First-principles data

compound & space group & observed & functional & remark & result \\
\hline
ZnScGaO4 & R3m & - & DFT (r2SCAN) & - & lattice thermal conductivity along a at 300 K by the Boltzmann equation in r2SCAN 16.94 W/(m K); lattice thermal conductivity along b at 300 K by the Boltzmann equation in r2SCAN 16.94 W/(m K); lattice thermal conductivity along c at 300 K by the Boltzmann equation in r2SCAN 9.91 W/(m K); free path beyond which half of the heat is carried at 300 K by the Boltzmann equation in r2SCAN 73.3 nm; mean lattice thermal conductivity with one isotope of each element at 300 K by the Boltzmann equation in r2SCAN 14.88 W/(m K); share of the heat-carrying phonons' scattering that is by four-phonon collisions at 300 K by the Boltzmann equation in r2SCAN 6.7 % \\
NbLi$_{5}$O$_{5}$ & #12 & - & DFT (r2SCAN) & - & lattice thermal conductivity along a at 300 K by the Boltzmann equation in r2SCAN 2.57 W/(m K); lattice thermal conductivity along b at 300 K by the Boltzmann equation in r2SCAN 6.38 W/(m K); lattice thermal conductivity along c at 300 K by the Boltzmann equation in r2SCAN 2.86 W/(m K); free path beyond which half of the heat is carried at 300 K by the Boltzmann equation in r2SCAN 7.4 nm; mean lattice thermal conductivity with one isotope of each element at 300 K by the Boltzmann equation in r2SCAN 3.96 W/(m K); share of the heat-carrying phonons' scattering that is by four-phonon collisions at 300 K by the Boltzmann equation in r2SCAN 18.6 % \\
In$_{2}$Sr$_{3}$P$_{4}$ & #58 & - & r2SCAN+rVV10 & - & lattice thermal conductivity along a at 300 K by the Boltzmann equation in r2SCAN 2.11 W/(m K); lattice thermal conductivity along b at 300 K by the Boltzmann equation in r2SCAN 2.16 W/(m K); lattice thermal conductivity along c at 300 K by the Boltzmann equation in r2SCAN 4.70 W/(m K); free path beyond which half of the heat is carried at 300 K by the Boltzmann equation in r2SCAN 42.1 nm; mean lattice thermal conductivity with one isotope of each element at 300 K by the Boltzmann equation in r2SCAN 3.00 W/(m K); share of the heat-carrying phonons' scattering that is by four-phonon collisions at 300 K by the Boltzmann equation in r2SCAN 10.7 % \\
TiLuSbO$_{6}$ & #149 & - & DFT (r2SCAN) & - & lattice thermal conductivity along a at 300 K by the Boltzmann equation in r2SCAN 9.10 W/(m K); lattice thermal conductivity along b at 300 K by the Boltzmann equation in r2SCAN 9.10 W/(m K); lattice thermal conductivity along c at 300 K by the Boltzmann equation in r2SCAN 8.04 W/(m K); free path beyond which half of the heat is carried at 300 K by the Boltzmann equation in r2SCAN 55.8 nm; mean lattice thermal conductivity with one isotope of each element at 300 K by the Boltzmann equation in r2SCAN 8.77 W/(m K); share of the heat-carrying phonons' scattering that is by four-phonon collisions at 300 K by the Boltzmann equation in r2SCAN 4.2 % \\
BaMn2O4 & P21/m & - & DFT (r2SCAN) & without scattering by spins & lattice thermal conductivity along a at 300 K by the Boltzmann equation in r2SCAN 8.94 W/(m K); lattice thermal conductivity along b at 300 K by the Boltzmann equation in r2SCAN 3.13 W/(m K); lattice thermal conductivity along c at 300 K by the Boltzmann equation in r2SCAN 2.95 W/(m K); mean lattice thermal conductivity with one isotope of each element at 300 K by the Boltzmann equation in r2SCAN 4.95 W/(m K); lattice thermal conductivity in its best direction at 300 K by the Boltzmann equation in r2SCAN 8.95 W/(m K) \\
CdSb$_{2}$O$_{6}$ & #162 & - & DFT (r2SCAN) & - & lattice thermal conductivity along a at 300 K by the Boltzmann equation in r2SCAN 11.67 W/(m K); lattice thermal conductivity along b at 300 K by the Boltzmann equation in r2SCAN 11.67 W/(m K); lattice thermal conductivity along c at 300 K by the Boltzmann equation in r2SCAN 5.78 W/(m K); free path beyond which half of the heat is carried at 300 K by the Boltzmann equation in r2SCAN 39.3 nm; mean lattice thermal conductivity with one isotope of each element at 300 K by the Boltzmann equation in r2SCAN 9.83 W/(m K); share of the heat-carrying phonons' scattering that is by four-phonon collisions at 300 K by the Boltzmann equation in r2SCAN 7.5 % \\
Na$_{3}$Si$_{3}$N$_{5}$ & #2 & - & DFT (r2SCAN) & - & lattice thermal conductivity along a at 300 K by the Boltzmann equation in r2SCAN 8.02 W/(m K); lattice thermal conductivity along b at 300 K by the Boltzmann equation in r2SCAN 6.57 W/(m K); lattice thermal conductivity along c at 300 K by the Boltzmann equation in r2SCAN 8.31 W/(m K); free path beyond which half of the heat is carried at 300 K by the Boltzmann equation in r2SCAN 68.2 nm; mean lattice thermal conductivity with one isotope of each element at 300 K by the Boltzmann equation in r2SCAN 7.42 W/(m K); share of the heat-carrying phonons' scattering that is by four-phonon collisions at 300 K by the Boltzmann equation in r2SCAN 8.8 % \\
Ga$_{2}$Mg$_{2}$SeS$_{4}$ & #164 & - & r2SCAN+rVV10 & - & lattice thermal conductivity along a at 300 K by the Boltzmann equation in r2SCAN 13.10 W/(m K); lattice thermal conductivity along b at 300 K by the Boltzmann equation in r2SCAN 13.10 W/(m K); free path beyond which half of the heat is carried at 300 K by the Boltzmann equation in r2SCAN 43.4 nm; share of the heat-carrying phonons' scattering that is by four-phonon collisions at 300 K by the Boltzmann equation in r2SCAN 6.3 %; lattice thermal conductivity in its best direction at 300 K by the Boltzmann equation in r2SCAN 13.10 W/(m K) \\
LiNbO3-type magnesium titanate & #161 & MgTiO3 (R-3): thermal conductivity = 6.7 W/(m K) (ceramic, 298 K, 1.7% porosity) & DFT (r2SCAN) & - & lattice thermal conductivity along a at 300 K by the Boltzmann equation in r2SCAN 12.74 W/(m K); lattice thermal conductivity along b at 300 K by the Boltzmann equation in r2SCAN 12.74 W/(m K); lattice thermal conductivity along c at 300 K by the Boltzmann equation in r2SCAN 12.19 W/(m K); free path beyond which half of the heat is carried at 300 K by the Boltzmann equation in r2SCAN 31.1 nm; mean lattice thermal conductivity with one isotope of each element at 300 K by the Boltzmann equation in r2SCAN 12.72 W/(m K); share of the heat-carrying phonons' scattering that is by four-phonon collisions at 300 K by the Boltzmann equation in r2SCAN 4.0 % \\
ZnLu$_{2}$S$_{4}$ & #62 & - & DFT (r2SCAN) & - & lattice thermal conductivity along a at 300 K by the Boltzmann equation in r2SCAN 3.85 W/(m K); lattice thermal conductivity along b at 300 K by the Boltzmann equation in r2SCAN 5.19 W/(m K); lattice thermal conductivity along c at 300 K by the Boltzmann equation in r2SCAN 5.16 W/(m K); free path beyond which half of the heat is carried at 300 K by the Boltzmann equation in r2SCAN 134.7 nm; mean lattice thermal conductivity with one isotope of each element at 300 K by the Boltzmann equation in r2SCAN 4.76 W/(m K); share of the heat-carrying phonons' scattering that is by four-phonon collisions at 300 K by the Boltzmann equation in r2SCAN 7.1 % \\
SnBa$_{2}$S$_{3}$F$_{2}$ & #62 & - & DFT (r2SCAN) & - & lattice thermal conductivity along a at 300 K by the Boltzmann equation in r2SCAN 2.99 W/(m K); lattice thermal conductivity along b at 300 K by the Boltzmann equation in r2SCAN 2.42 W/(m K); lattice thermal conductivity along c at 300 K by the Boltzmann equation in r2SCAN 1.98 W/(m K); free path beyond which half of the heat is carried at 300 K by the Boltzmann equation in r2SCAN 42.6 nm; mean lattice thermal conductivity with one isotope of each element at 300 K by the Boltzmann equation in r2SCAN 2.49 W/(m K); share of the heat-carrying phonons' scattering that is by four-phonon collisions at 300 K by the Boltzmann equation in r2SCAN 5.9 % \\
ErSeI & #59 & - & r2SCAN+rVV10 & - & lattice thermal conductivity along a at 300 K by the Boltzmann equation in r2SCAN 4.20 W/(m K); lattice thermal conductivity along b at 300 K by the Boltzmann equation in r2SCAN 3.33 W/(m K); lattice thermal conductivity along c at 300 K by the Boltzmann equation in r2SCAN 0.57 W/(m K); free path beyond which half of the heat is carried at 300 K by the Boltzmann equation in r2SCAN 16.2 nm; mean lattice thermal conductivity with one isotope of each element at 300 K by the Boltzmann equation in r2SCAN 2.74 W/(m K); share of the heat-carrying phonons' scattering that is by four-phonon collisions at 300 K by the Boltzmann equation in r2SCAN 17.2 % \\